crystal  space group  theory  DOS at the Fermi level (SOC included) [per eV per atom]
Pt<sub>6</sub>La<sub>2</sub>GeB  I4mm  DFT-r2SCAN  0.40
Zn<sub>2</sub>AgTa  P4/mmm  DFT-r2SCAN  0.31